First-principles data

aqueous reaction Si(NHSiH3)(OH)2-NHSiH3 + HF + H3O⁺ (Si–N cleavage, silicon nitride cluster model), 3 more waters included explicitly, 1 mol dm⁻³ etchant with its components already associated, proceeds associatively; LC-ωPBE-D3(BJ)/SMD//B3LYP-D4 (remark: this method missed its lab check); ΔG_RC relative to isolated reactants (T = 25 °C) 4.7 kJ mol⁻¹; Gibbs energy of activation Δ‡G for TS1 measured from the isolated reactants (formation of the Si-F bond, 25 °C) 32.0 kJ mol⁻¹; ΔG of the first intermediate (adduct) vs. separated reactants at 25 °C -17.9 kJ mol⁻¹; ΔG‡(TS2, H transfer) measured from the separated reactants at 25 °C -1.7 kJ mol⁻¹; relative Gibbs energy of the adduct INT2 (25 °C, separated reactants as zero) -42.6 kJ mol⁻¹; free energy of the product complex with respect to the isolated reactants at 25 °C -60.4 kJ mol⁻¹
the aqueous cleavage of the Si-H bond of Si(SiH3)(OH)2-H (a cluster model of silicon) by HF2⁻, 3 further explicit waters, etchant at 1 mol/L, associative path; DLPNO-CCSD(T)/CBS//B3LYP-D4 plus ωB97M-V/SMD solvation (remark: this method missed its lab check); ΔG_RC relative to isolated reactants (T = 25 °C) 11.1 kJ mol⁻¹; Gibbs energy of activation Δ‡G for TS1 measured from the isolated reactants (formation of the Si-F bond, 25 °C) 55.5 kJ mol⁻¹; G(adduct intermediate) − G(separated reactants) at 25 °C 28.0 kJ mol⁻¹; Gibbs free energy ΔG at 25 °C of the second transition state, in which the Si–H bond breaks and hydrogen is transferred, referenced to infinitely separated reactants 53.3 kJ mol⁻¹; free energy of the product complex with respect to the isolated reactants at 25 °C -86.4 kJ mol⁻¹
Si-Ge bond breaking by HF(aq) in SiGe modeled as a SiH2(GeH3)-GeH3 cluster, 3 extra explicit H2O, [etchant] = 1 M, associative pathway; ωB97M-V/SMD//B3LYP-D4 (remark: this method missed its lab check); ΔG_RC relative to isolated reactants (T = 25 °C) 27.6 kJ mol⁻¹; ΔG of the first intermediate (adduct) vs. separated reactants at 25 °C 77.3 kJ mol⁻¹; ΔG_TS2 relative to the free reactants (Si-Ge breaking, T = 25 °C) 91.3 kJ mol⁻¹; G(INT2) − G(separated reactants) at 25 °C (bond broken, new group on the center) 86.5 kJ mol⁻¹; free energy of the product complex with respect to the isolated reactants at 25 °C -39.3 kJ mol⁻¹
Si-O bond breaking by NH3(aq) in SiO2 modeled as a Si(OH)3-OSiH3 cluster, 3 extra explicit H2O, [etchant] = 1 M, associative pathway; r²SCAN-D4/SMD//B3LYP-D4 (remark: this method missed its lab check); ΔG_RC relative to isolated reactants (T = 25 °C) 12.6 kJ mol⁻¹; Gibbs energy of activation Δ‡G for TS1 measured from the isolated reactants (formation of the Si-N bond, 25 °C) 50.1 kJ mol⁻¹; G(adduct intermediate) − G(separated reactants) at 25 °C 37.7 kJ mol⁻¹; ΔG_TS2 relative to the free reactants (Si-O breaking, T = 25 °C) 101.4 kJ mol⁻¹; free energy of the product complex with respect to the isolated reactants at 25 °C 65.9 kJ mol⁻¹
splitting of the Si–N linkage of Si(OSiH3)3-NHSiH3 (a molecular model of silicon oxynitride) by the HF2⁻ anion in aqueous media, 3 extra explicit H2O, [etchant] = 1 M, associative pathway; r²SCAN-D4/SMD//B3LYP-D4 (remark: this method missed its lab check); ΔG_RC relative to isolated reactants (T = 25 °C) 25.8 kJ mol⁻¹; Gibbs energy of activation Δ‡G for TS1 measured from the isolated reactants (formation of the Si-F bond, 25 °C) 40.1 kJ mol⁻¹; ΔG of the first intermediate (adduct) vs. separated reactants at 25 °C 25.3 kJ mol⁻¹; ΔG‡(TS2, H transfer) measured from the separated reactants at 25 °C 33.6 kJ mol⁻¹; relative Gibbs energy of the adduct INT2 (25 °C, separated reactants as zero) 7.8 kJ mol⁻¹; ΔG(separated reactants → Si-N cleavage TS3) at 25 °C 23.3 kJ mol⁻¹
aqueous cleavage of the B-O bond of [B(OH)2(OOH)-OH]⁻ by H2O2 (keeping its O-O bond), dissociative mechanism, 3 additional explicit waters, etchant concentration 1 mol/L; LC-ωPBE-D3(BJ)/SMD//B3LYP-D4 (remark: this method missed its lab check); ΔG_RC relative to isolated reactants (T = 25 °C) 14.3 kJ mol⁻¹; Gibbs energy of the first transition state relative to the separated reactants (B-O breaks and H transfer, 25 °C) 73.6 kJ/mol; ΔG(intermediate) vs. separated reactants (bond broken, site left vacant, 25 °C) 35.9 kJ mol⁻¹; G(TS2) − ΣG(isolated reactants) for the B–O bond-forming step at 25 °C 63.8 kJ mol⁻¹; free energy of the product complex with respect to the isolated reactants at 25 °C 10.6 kJ mol⁻¹
the aqueous cleavage of the Ge-Ge bond of Ge(GeH3)(OH)2-GeH3 (a cluster model of germanium) by water, 3 further explicit waters, in pure water, associative path; ωB97M-V/C-PCM//B3LYP-D4 (remark: this method missed its lab check); ΔG_RC relative to isolated reactants (T = 25 °C) 6.4 kJ mol⁻¹; ΔG of the first intermediate (adduct) vs. separated reactants at 25 °C 106.5 kJ mol⁻¹; free energy of the second transition state (Ge–Ge bond breaking) with respect to the isolated reactants at 25 °C 136.3 kJ mol⁻¹; G(INT2) − G(separated reactants) at 25 °C (bond broken, new group on the center) 140.0 kJ mol⁻¹; free energy of the product complex with respect to the isolated reactants at 25 °C 11.1 kJ mol⁻¹
aqueous cleavage of the Sn-O bond of Sn(OH)3-OZn(OH)(H2O)2 (a cluster model of an oxide of In, Ga, Zn or Sn, such as IGZO or ITO) by acid hydrolysis with H3O⁺, 3 extra explicit H2O, [etchant] = 1 M, hydrolysis pathway; ωB97M-V/SMD//B3LYP-D4 (remark: this method missed its lab check; includes the metal's uptake of water; the metal may hold too few waters; forms with a further bridge, which can be much lower, were left out); ΔG_RC relative to isolated reactants (T = 25 °C) -114.3 kJ mol⁻¹; relative Gibbs free energy of the Sn–O cleavage TS at 25 °C (separated reactants = 0) -38.2 kJ mol⁻¹; free energy of the product complex with respect to the isolated reactants at 25 °C -85.6 kJ mol⁻¹
the aqueous cleavage of the Si-N bond of Si(NHSiH3)2F-NHSiH3 (a cluster model of silicon nitride) by HO2⁻ (keeping its O-O bond), 3 further explicit waters, etchant at 1 mol/L, associative path; LC-ωPBE-D3(BJ)/SMD//B3LYP-D4 (remark: this method missed its lab check); ΔG_RC relative to isolated reactants (T = 25 °C) 22.3 kJ mol⁻¹; Gibbs energy of activation Δ‡G for TS1 measured from the isolated reactants (formation of the Si-O bond, 25 °C) 37.1 kJ mol⁻¹; ΔG of the first intermediate (adduct) vs. separated reactants at 25 °C -9.0 kJ mol⁻¹; relative Gibbs energy of the adduct INT2 (25 °C, separated reactants as zero) 25.3 kJ mol⁻¹; ΔG(separated reactants → Si-N cleavage TS3) at 25 °C 31.4 kJ mol⁻¹; free energy of the product complex with respect to the isolated reactants at 25 °C -28.1 kJ mol⁻¹
HF2⁻-induced splitting of Ge(SiH3)(OH)2-SiH3 (SiGe model cluster) at its Ge–Si bond under aqueous conditions, 3 extra explicit H2O, [etchant] = 1 M, associative pathway; ωB97M-V/C-PCM//B3LYP-D4 (remark: this method missed its lab check); ΔG_RC relative to isolated reactants (T = 25 °C) 16.9 kJ mol⁻¹; Gibbs energy of activation Δ‡G for TS1 measured from the isolated reactants (formation of the Ge-F bond, 25 °C) 53.6 kJ mol⁻¹; ΔG of the first intermediate (adduct) vs. separated reactants at 25 °C 27.6 kJ mol⁻¹; ΔG_TS2 relative to the free reactants (Ge-Si breaking, T = 25 °C) 127.5 kJ mol⁻¹; G(INT2) − G(separated reactants) at 25 °C (bond broken, new group on the center) 121.1 kJ mol⁻¹; free energy of the H-transfer transition state TS3 relative to the isolated reactants at 25 °C 122.6 kJ mol⁻¹
aqueous cleavage of the Si-O bond of SiH(OSiH3)2-OSiH3 (a cluster model of hydrogen silsesquioxane) by acid hydrolysis with H3O⁺, 3 extra explicit H2O, [etchant] = 1 M, associative pathway; ωB97M-V/SMD//B3LYP-D4 (remark: this method missed its lab check; probably too high, as the hydronium must stay beside the bond); ΔG_RC relative to isolated reactants (T = 25 °C) 48.2 kJ mol⁻¹; Gibbs free energy of the first transition state (Si-O bond formation and H transfer) relative to the separated reactants at 25 °C 89.9 kJ mol⁻¹; ΔG of the first intermediate (adduct) vs. separated reactants at 25 °C 78.2 kJ mol⁻¹; relative Gibbs energy of the adduct INT2 (25 °C, separated reactants as zero) 79.8 kJ mol⁻¹; ΔG‡ of the second TS (Si–O scission with H transfer, 25 °C) measured from the separated reactants 88.8 kJ mol⁻¹; free energy of the product complex with respect to the isolated reactants at 25 °C 59.4 kJ mol⁻¹
aqueous oxidation of the Si-Si bond of Si(OH)-Si at a corner of a ten-atom cage cut from silicon and capped with H, as on a (111) face (a cluster model of silicon) by H2O2, stepwise oxidative pathway, 1 M etchant, 3 added explicit waters; ωB97M-V/SMD//B3LYP-D4 (remark: this method missed its lab check); ΔG_RC relative to isolated reactants (T = 25 °C) 17.5 kJ mol⁻¹; ΔG of the first intermediate (adduct) vs. separated reactants at 25 °C 81.4 kJ mol⁻¹; ΔG‡(TS2, H transfer) measured from the separated reactants at 25 °C 90.8 kJ mol⁻¹; relative Gibbs energy of the adduct INT2 (25 °C, separated reactants as zero) 71.8 kJ mol⁻¹; Gibbs energy of the third transition state relative to the separated reactants (Si-O forms, Si-Si breaks, O-O breaks and 2 H transfers, 25 °C) 92.4 kJ/mol; free energy of the product complex with respect to the isolated reactants at 25 °C -483.5 kJ mol⁻¹
In-As bond-breaking step in wet etching of InAs (modeled by the In(OH)2(H2O)-AsH2 cluster) by liquid water, hydrolysis pathway, in pure water, 3 extra water molecules treated explicitly; ωB97M-V/C-PCM//B3LYP-D4 (remark: this method missed its lab check; includes the metal's uptake of water; the metal may hold too few waters); ΔG_RC relative to isolated reactants (T = 25 °C) -11.4 kJ mol⁻¹; relative Gibbs free energy of transition state 1 (H transfer, 25 °C, separated reactants = 0) 102.6 kJ mol⁻¹; G(intermediate) − G(separated reactants) at 25 °C (bond intact, no new metal-bound group other than water) 48.0 kJ mol⁻¹; ΔG_TS2 relative to the free reactants (In-As breaking, T = 25 °C) 58.9 kJ mol⁻¹; free energy of the product complex with respect to the isolated reactants at 25 °C 53.7 kJ mol⁻¹
Si–N scission by H2O (aq, H3PO4-assisted) at corner SiH-NH of cage Si4(NH)6 (Si3N4 cluster model, H at other corners), 3 extra explicit H2O, [etchant] = 1 M, associative pathway; ωB97M-V/SMD//B3LYP-D4 (remark: this method missed its lab check); ΔG_RC relative to isolated reactants (T = 25 °C) -4.0 kJ mol⁻¹; G(adduct intermediate) − G(separated reactants) at 25 °C -9.3 kJ mol⁻¹; free energy of the product complex with respect to the isolated reactants at 25 °C -116.6 kJ mol⁻¹
Si-Si cleavage step of a-Si etching by aqueous HF2⁻ (modeled at SiH2-SiH2 in the ring cluster SiH2(SiH2)4), 3 extra explicit H2O, [etchant] = 1 M, associative pathway; ωB97M-V/C-PCM//B3LYP-D4 (remark: this method missed its lab check); ΔG_RC relative to isolated reactants (T = 25 °C) 30.8 kJ mol⁻¹; ΔG_TS1 vs. isolated reactants (Si–F bond making plus 2 H transfers, T = 25 °C) 71.7 kJ mol⁻¹; ΔG of the first intermediate (adduct) vs. separated reactants at 25 °C 57.0 kJ mol⁻¹; G(INT2) − G(separated reactants) at 25 °C (bond broken, new group on the center) 75.2 kJ mol⁻¹; free energy of the product complex with respect to the isolated reactants at 25 °C -67.1 kJ mol⁻¹
H3PO4-facilitated water attack on cluster-modeled SiGe (SiH2(GeH3)-GeH3) with Si-Ge bond rupture in an aqueous medium, 3 extra explicit H2O, [etchant] = 1 M, direct route, no adduct; ωB97M-V/SMD//B3LYP-D4 (remark: this method missed its lab check); ΔG_RC relative to isolated reactants (T = 25 °C) 26.3 kJ mol⁻¹; Gibbs energy at 25 °C of transition state 1 (Si–O formation with Si–Ge scission) with respect to the infinitely separated reactants 133.2 kJ mol⁻¹; relative Gibbs energy of TS2 (3 H transfers, 25 °C, separated reactants = 0) 129.5 kJ mol⁻¹; free energy of the product complex with respect to the isolated reactants at 25 °C -21.5 kJ mol⁻¹
the aqueous cleavage of the Si-H bond of Si(GeH3)(SiH3)2-H (a cluster model of SiGe) by HF, 3 further explicit waters, etchant at 1 mol/L, associative path; LC-ωPBE-D3(BJ)/SMD//B3LYP-D4 (remark: this method missed its lab check); ΔG_RC relative to isolated reactants (T = 25 °C) 29.6 kJ mol⁻¹; G(adduct intermediate) − G(separated reactants) at 25 °C 88.9 kJ mol⁻¹; Gibbs free energy ΔG at 25 °C of the second transition state, in which the Si–H bond breaks and hydrogen is transferred, referenced to infinitely separated reactants 92.4 kJ mol⁻¹; free energy of the product complex with respect to the isolated reactants at 25 °C -15.5 kJ mol⁻¹
H3PO4-mediated Si–N bond cleavage in the Si(NH2)2F-N(SiH3)2 cluster model of SiN_x in water, 3 extra explicit H2O, [etchant] = 1 M, associative pathway; r²SCAN-D4/SMD//B3LYP-D4 (remark: this method missed its lab check); ΔG_RC relative to isolated reactants (T = 25 °C) 5.6 kJ mol⁻¹; Gibbs energy of activation Δ‡G for TS1 measured from the isolated reactants (formation of the Si-O bond, 25 °C) 19.9 kJ mol⁻¹; ΔG of the first intermediate (adduct) vs. separated reactants at 25 °C -19.2 kJ mol⁻¹; relative Gibbs energy of TS2 (2 H transfers, 25 °C, separated reactants = 0) -12.2 kJ mol⁻¹; relative Gibbs energy of the adduct INT2 (25 °C, separated reactants as zero) -46.9 kJ mol⁻¹; free energy of the Si–O bond-forming transition state TS3 relative to the isolated reactants at 25 °C -40.8 kJ mol⁻¹
the aqueous cleavage of the Si-N bond of Si(NH2)2-NH in the ring Si(NH2)2NH(SiH2NH)2 (a cluster model of silicon nitride) by water (helped by H3PO4), 3 further explicit waters, etchant at 1 mol/L, associative path; ωB97M-V/C-PCM//B3LYP-D4 (remark: this method missed its lab check); ΔG_RC relative to isolated reactants (T = 25 °C) -9.5 kJ mol⁻¹; Gibbs energy of activation Δ‡G for TS1 measured from the isolated reactants (formation of the Si-O bond, 25 °C) 44.0 kJ mol⁻¹; ΔG of the first intermediate (adduct) vs. separated reactants at 25 °C 23.5 kJ mol⁻¹; relative Gibbs energy of the adduct INT2 (25 °C, separated reactants as zero) -17.5 kJ mol⁻¹; free energy of the H-transfer transition state TS3 relative to the isolated reactants at 25 °C 13.8 kJ mol⁻¹; ΔG(INT3, adduct) vs. separated reactants at 25 °C -4.6 kJ mol⁻¹
hydrolytic Si–N scission by the acid H3O⁺(aq) in a Si(NH2)3-NHSiF3 cluster representing silicon nitride, 3 extra explicit H2O, [etchant] = 1 M, associative pathway; ωB97M-V/C-PCM//B3LYP-D4 (remark: this method missed its lab check); ΔG_RC relative to isolated reactants (T = 25 °C) -21.1 kJ mol⁻¹; ΔG of the first intermediate (adduct) vs. separated reactants at 25 °C -19.5 kJ mol⁻¹; relative Gibbs energy of TS2 (3 H transfers, 25 °C, separated reactants = 0) -4.0 kJ mol⁻¹; relative Gibbs energy of the adduct INT2 (25 °C, separated reactants as zero) -70.6 kJ mol⁻¹; free energy of the Si–O bond-forming transition state TS3 relative to the isolated reactants at 25 °C -17.7 kJ mol⁻¹; ΔG(INT3, adduct) vs. separated reactants at 25 °C -31.0 kJ mol⁻¹
aqueous cleavage of the Si-O bond of Si(CH3)3-OSi(OH)3 (a cluster model of a silylated oxide or low-k film) by F⁻, 3 extra explicit H2O, [etchant] = 1 M, associative pathway; ωB97M-V/SMD//B3LYP-D4 (remark: this method missed its lab check); ΔG_RC relative to isolated reactants (T = 25 °C) 17.8 kJ mol⁻¹; Gibbs energy of activation Δ‡G for TS1 measured from the isolated reactants (formation of the Si-F bond, 25 °C) 87.5 kJ mol⁻¹; G(adduct intermediate) − G(separated reactants) at 25 °C 75.1 kJ mol⁻¹; ΔG_TS2 relative to the free reactants (Si-O breaking, T = 25 °C) 80.6 kJ mol⁻¹; free energy of the product complex with respect to the isolated reactants at 25 °C 54.2 kJ mol⁻¹
the aqueous cleavage of the Si-N bond of Si(OH)F2-NHSiH3 (a cluster model of silicon nitride) by F⁻, 3 further explicit waters, etchant at 1 mol/L, associative path; ωB97M-V/C-PCM//B3LYP-D4 (remark: this method missed its lab check); ΔG_RC relative to isolated reactants (T = 25 °C) 9.8 kJ mol⁻¹; ΔG_TS1 vs. isolated reactants (Si–O bond making plus 2 H transfers, T = 25 °C) 42.3 kJ mol⁻¹; ΔG of the first intermediate (adduct) vs. separated reactants at 25 °C 10.2 kJ mol⁻¹; relative Gibbs energy of TS2 (2 H transfers, 25 °C, separated reactants = 0) 36.1 kJ mol⁻¹; relative Gibbs energy of the adduct INT2 (25 °C, separated reactants as zero) -0.5 kJ mol⁻¹; free energy of the Si–F bond-forming transition state TS3 relative to the isolated reactants at 25 °C 41.2 kJ mol⁻¹
OH⁻-induced splitting of Ge(GeH3)2(OH)-SiH3 (SiGe model cluster) at its Ge–Si bond under aqueous conditions, 3 extra explicit H2O, [etchant] = 1 M, associative pathway; ωB97M-V/C-PCM//B3LYP-D4 (remark: this method missed its lab check); ΔG_RC relative to isolated reactants (T = 25 °C) 12.1 kJ mol⁻¹; Gibbs free energy of the first transition state (Ge-O bond formation and H transfer) relative to the separated reactants at 25 °C 28.1 kJ mol⁻¹; ΔG of the first intermediate (adduct) vs. separated reactants at 25 °C 28.3 kJ mol⁻¹; ΔG_TS2 relative to the free reactants (Ge-Si breaking, T = 25 °C) 72.7 kJ mol⁻¹; G(INT2) − G(separated reactants) at 25 °C (bond broken, new group on the center) 69.6 kJ mol⁻¹; free energy of the H-transfer transition state TS3 relative to the isolated reactants at 25 °C 84.8 kJ mol⁻¹
the aqueous oxidation of the Si-Si bond of Si(OSiH3)3-SiH3 (a cluster model of silicon under its native oxide) by HO2⁻, 3 further explicit waters, etchant at 1 mol/L, multistep oxidation; ωB97M-V/SMD//B3LYP-D4 (remark: this method missed its lab check); ΔG_RC relative to isolated reactants (T = 25 °C) 29.0 kJ mol⁻¹; G(adduct intermediate) − G(separated reactants) at 25 °C -1.1 kJ mol⁻¹; TS2 free energy relative to the sum of the isolated reactants (Si-O forms as Si-Si and O-O break with H transfer, T = 25 °C) 28.0 kJ mol⁻¹; free energy of the product complex with respect to the isolated reactants at 25 °C -551.9 kJ mol⁻¹